Calculated properties

crystal	space group	case	functional	remark	result
CaGe₂	No. 164	-	r²SCAN	-	theoretical band gap 0.00 eV
BeGa₂O₄	No. 122	temperature: 300	HSE	-	lattice thermal conductivity along c at 300 K by the Boltzmann equation in HSE06 27.20 W/(m K)
HfZr2O3	P-62m	(10-11) surface	r²SCAN	-	surface energy 1.67 J/m2
LiSrAgSiS₄	No. 82	-	HSE06+D3	-	theoretical least direct gap 2.88 eV; density 3.73 g/cm³; energy above competing phases -3 meV/atom
alpha-GeTe(011̄5)	No. 160	-	r²SCAN+rVV10	-	surface energy 0.38 J/m2
ordered In₀.₂Al₀.₈As	No. 82	-	r²SCAN+rVV10	-	formation energy -0.56 eV/atom
TlCuZn₂As₂S₆	No. 23	-	r²SCAN	-	volume 22.0 Å³/atom
Sr₆Y₂O₉	No. 164	-	r²SCAN+rVV10	-	density 5.19 g/cm³; cohesive energy 6.00 eV/atom
Sc₄GeS₃	No. 139	-	r²SCAN	-	product of λ and the phonons' mean square energy in r2SCAN, with any correction for spin-orbit coupling 216 meV²; logarithmic mean energy of the phonons that couple 23.2 meV
Co₄Mn₁₉S₁₄	No. 115	-	r²SCAN	-	shear modulus 27 GPa; Young's modulus 71 GPa
NiHf2S4	Cm	-	Boltzmann transport at a constant relaxation time (r²SCAN's bands fitted to HSE06's, with spin-orbit coupling)	-	peak power factor with electrons at 300 K for 10 fs 16.2 μW/(cm K²); peak power factor with electrons at 300 K for 10 fs along the best axis 22.7 μW/(cm K²); peak power factor with holes at 300 K for 10 fs 5.7 μW/(cm K²); peak power factor with holes at 300 K for 10 fs along the best axis 7.1 μW/(cm K²); conductivity mass with 10²⁰ electrons per cm³ at 300 K 0.78 mₑ; Seebeck coefficient with 10²⁰ electrons per cm³ at 300 K from the bands alone -203 μV/K
Te₂Se	No. 5	temperature: 300	r²SCAN+rVV10	-	lattice thermal conductivity in its best direction at 300 K by the Boltzmann equation in r2SCAN 2.88 W/(m K); mean lattice thermal conductivity with one isotope of each element at 300 K by the Boltzmann equation in r2SCAN 1.83 W/(m K); share of the heat-carrying phonons' scattering that is by four-phonon collisions at 300 K by the Boltzmann equation in r2SCAN 7.0 %; free path beyond which half of the heat is carried at 300 K by the Boltzmann equation in r2SCAN 20.6 nm; lattice thermal conductivity along a at 300 K by the Boltzmann equation in r2SCAN 1.54 W/(m K); lattice thermal conductivity along b at 300 K by the Boltzmann equation in r2SCAN 1.02 W/(m K)
Si₆As₈Se₃	No. 157	-	r²SCAN+D4, without spin-orbit coupling, at 300 K	-	density-of-states mass of the electrons 1.96 mₑ; density-of-states mass of the holes 0.88 mₑ
LiMg₄Cd₂Ga(301)	No. 140	-	r²SCAN	-	work function 3.77 eV
Mg2InSbN4	I-42m	-	r²SCAN	-	bulk modulus 133 GPa
PdAsSe	No. 60	temperature: 300	Boltzmann equation in r²SCAN+rVV10	-	mean lattice thermal conductivity at 300 K by the Boltzmann equation in r2SCAN 11.29 W/(m K); lattice thermal conductivity in its worst direction at 300 K by the Boltzmann equation in r2SCAN 1.94 W/(m K); ratio of the best direction's lattice thermal conductivity to the worst's at 300 K by the Boltzmann equation in r2SCAN 9.16; mean width of the phonons, as a share of their frequency, at 300 K by the Boltzmann equation in r2SCAN 0.58 %; share of the lattice thermal conductivity that is tunnelling between modes at 300 K by the Boltzmann equation in r2SCAN 1.12 %
La₁₇Sc₁₅O₄₈	No. 2	-	r²SCAN	without LO-TO splitting	highest zone-center phonon frequency 670 cm-1
BeGa₂GeN₄	No. 111	compare: mixture	PBEsol against the same mixture relaxed again	-	energy in PBEsol above the mixture of its competing phases 31 meV per atom
PtZn₄	No. 198	-	r²SCAN	-	formation energy -0.33 eV/atom
In₄S₃	No. 58	-	HSE	-	theoretical band gap 1.26 eV
FeSi-type OsSi	-	temperature: 600, bands: hse06, carriers: holes, doping: 19	r²SCAN's bands fitted to HSE06's (without spin-orbit coupling)	-	band gap of the bands used, in HSE06 1.14 eV
AuAsTe	C2/c	temperature: 600, bands: hse06, carriers: holes, doping: 19	r²SCAN's bands fitted to HSE06's (with spin-orbit coupling)	-	band gap of the bands used, in HSE06 with spin-orbit coupling 0.58 eV
Ti₃Co₃BeB₂(101̄0)	No. 189	spin-restricted	GGA-PBEsol	-	surface energy 3.35 J/m2
α-SrCN₂	-	-	HSEsol	-	net magnetic moment 0.00 μB/atom
Ni₂(SO₄)₃	No. 148	-	Boltzmann equation in r²SCAN+U	-	share of the lattice thermal conductivity that is tunnelling between modes at 300 K by the Boltzmann equation in r2SCAN+U 18.13 %; mean width of the phonons, as a share of their frequency, in r2SCAN+U at 300 K 2.0 %
Li₂CaAs	No. 160	-	r²SCAN	-	density 2.53 g/cm³; energy above competing phases 137 meV/atom; cohesive energy 2.81 eV/atom
MgMnB4	Cmmm	-	r²SCAN	-	bulk modulus 194 GPa
Li2BeSiO4	C2221	(110) surface	r²SCAN	-	surface energy 0.69 J/m2
ScTi3B6	Amm2	spin-orbit: if heavy	r²SCAN	-	resistivity at 300 K of a square wire 8 nm wide in r2SCAN, with any correction for spin-orbit coupling 18.2 μΩ cm
YZrN₂	No. 166	spin-orbit: if heavy	linear response in r²SCAN	-	electron-phonon coupling λ in r2SCAN, with any correction for spin-orbit coupling 0.46
BiMnSbO₆	No. 149	-	r²SCAN+rVV10	-	density 7.10 g/cm³; energy above competing phases 10 meV/atom; cohesive energy 4.62 eV/atom
Ag₃Au₅S₄(404̄1)	No. 166	-	r²SCAN	-	surface energy 0.45 J/m2